Mg-doped wurtzite ZnO with Mg on 33.3% of cation sites, (0001) epitaxial film, biaxial strain of -1%, alloy modelled by one Zn₃₂Mg₁₆O₄₈ SQS, spatially uniform P reversal passing through hexagonal BN-like layers | PBEsol (remark: the same calculation in r2SCAN+rVV10 missed its lab check; real films switch at far lower fields) | intrinsic switching field from the maximum slope of the energy path, forward: 28.1 MV/cm | Ec,int from the path's maximum slope, backward direction: 28.1 MV/cm
polar orthorhombic (Pca21) Hf₀.₅Zr₀.₅O₂, (111) thin film, in-plane biaxial strain -2%, one Hf₁₆Zr₁₆O₆₄ quasirandom supercell, homogeneous ferroelectric switching along the Pbcm path in which O²⁻ penetrates the cation planes | PBEsol (remark: the same calculation in r2SCAN+rVV10 missed its lab check; real films switch at far lower fields) | intrinsic switching field from the maximum slope of the energy path, forward: 17.7 MV/cm | Ec,int from the path's maximum slope, backward direction: 16.6 MV/cm
polar orthorhombic (Pca21) Hf₀.₅Zr₀.₅O₂ with Mg on 3.12% of the cation sites and compensating vacancies on 1.56% of the O sites, (111) film with εxx = εyy = -1% in the film plane, one Zr₁₆Hf₁₅MgO₆₃ SQS supercell, all polar units switched together via the tetragonal phase | LDA (remark: the same calculation in r2SCAN+rVV10 missed its lab check; real films switch at far lower fields) | intrinsic switching field from the maximum slope of the energy path, forward: 10.6 MV/cm | Ec,int from the path's maximum slope, backward direction: 10.1 MV/cm
Cr-doped wurtzite AlN with Cr on 8.33% of cation sites, no applied stress, one quasirandom Al₄₄Cr₄N₄₈ supercell, single-domain homogeneous reversal by way of the h-BN-type structure | r2SCAN (remark: the same calculation in r2SCAN+rVV10 missed its lab check; an electronic state is unsure; real films switch at far lower fields) | intrinsic switching field from the maximum slope of the energy path, forward: 24.3 MV/cm | Ec,int from the path's maximum slope, backward direction: 24.6 MV/cm
polar orthorhombic (Pca21) Hf₀.₅Zr₀.₅O₂ with Gd on 6.25% of the cation sites and compensating vacancies on 1.56% of the O sites, (111) thin film, in-plane biaxial strain -3%, one Hf₁₅Zr₁₅Gd₂O₆₃ quasirandom supercell, homogeneous ferroelectric switching along the Pbcm path in which O²⁻ penetrates the cation planes | r2SCAN (remark: the same calculation in r2SCAN+rVV10 missed its lab check; real films switch at far lower fields) | intrinsic switching field from the maximum slope of the energy path, forward: 14.0 MV/cm | Ec,int from the path's maximum slope, backward direction: 14.3 MV/cm
Ce-alloyed polar Pca2₁ HfO₂ with Ce on 6.25% of cation sites, biaxially strained (-3%) (001) film, single Hf₃₀Ce₂O₆₄ SQS, coherent polarization reversal by exchange of the polar and nonpolar spacer layers | r2SCAN+rVV10 (remark: this method missed its lab check; real films switch at far lower fields) | intrinsic switching field from the maximum slope of the energy path, forward: 18.5 MV/cm | Ec,int from the path's maximum slope, backward direction: 18.5 MV/cm
polar Pca2₁ phase of Hf₀.₅Zr₀.₅O₂ with 12.5 cat.% La and F on 6.25% of anion sites, stress-free, single Hf₁₄Zr₁₄La₄O₆₀F₄ special quasirandom structure, collective polarization reversal through the nonpolar tetragonal intermediate | r2SCAN (remark: the same calculation in r2SCAN+rVV10 missed its lab check; the tetragonal structure is distorted; real films switch at far lower fields) | intrinsic switching field from the maximum slope of the energy path, forward: 11.7 MV/cm | Ec,int from the path's maximum slope, backward direction: 5.2 MV/cm
ZrO₂ (polar orthorhombic, No. 29) doped with In and Ta on 6.25% and 6.25% of the cation sites respectively, zero external stress, one special quasi-random Zr₂₈In₂Ta₂O₆₄ cell, domain-wall-free switching with interchange of the spacer and polar layers | r2SCAN+rVV10 (remark: this method missed its lab check; another path to the same state is lower; real films switch at far lower fields) | intrinsic switching field from the maximum slope of the energy path, forward: 13.6 MV/cm | Ec,int from the path's maximum slope, backward direction: 13.4 MV/cm
polar orthorhombic (Pca21) HfO₂ with Al on 6.25% of the cation sites and compensating vacancies on 1.56% of the O sites, (001) film with εxx = εyy = -3% in the film plane, one Hf₃₀Al₂O₆₃ SQS supercell, all polar units switched together via the tetragonal phase | LDA (remark: the same calculation in r2SCAN+rVV10 missed its lab check; real films switch at far lower fields) | intrinsic switching field from the maximum slope of the energy path, forward: 13.8 MV/cm | Ec,int from the path's maximum slope, backward direction: 12.9 MV/cm
polar orthorhombic (Pca21) ZrO₂, (111) thin film, -3% biaxial misfit strain, collective polarization reversal with the roles of the polar and spacer layers interchanged | r2SCAN (remark: the same calculation in r2SCAN+rVV10 missed its lab check; real films switch at far lower fields) | intrinsic switching field from the maximum slope of the energy path, forward: 9.6 MV/cm | Ec,int from the path's maximum slope, backward direction: 9.7 MV/cm
ZrO₂ (polar orthorhombic, No. 29) doped with Lu and Nb on 6.25% and 6.25% of the cation sites respectively, zero external stress, one special quasi-random Zr₂₈Lu₂Nb₂O₆₄ cell, domain-wall-free switching with interchange of the spacer and polar layers | r2SCAN (remark: the same calculation in r2SCAN+rVV10 missed its lab check; another path to the same state is lower; real films switch at far lower fields) | intrinsic switching field from the maximum slope of the energy path, forward: 11.4 MV/cm | Ec,int from the path's maximum slope, backward direction: 11.7 MV/cm
Hf₀.₅Zr₀.₅O₂ (polar orthorhombic, No. 29) doped with Ga and Ta on 3.12% and 3.12% of the cation sites respectively, stress-free, single Hf₁₅Zr₁₅GaTaO₆₄ special quasirandom structure, collective polarization reversal through the nonpolar tetragonal intermediate | r2SCAN (remark: the same calculation in r2SCAN+rVV10 missed its lab check; real films switch at far lower fields) | intrinsic switching field from the maximum slope of the energy path, forward: 10.7 MV/cm | Ec,int from the path's maximum slope, backward direction: 10.7 MV/cm